Simulation summary

Formula	Case	Functional	⟨dNN⟩ [angstrom]	Thickness t measured between outermost atomic centres [angstrom]	Distance from a substituted site to the nearest host atom in the film [angstrom]
TaMo3N4	thin film exposing the (10-10) face, approx. thickness 7 Å, As instead of the outermost N	PBEsol	2.201	8.597	2.653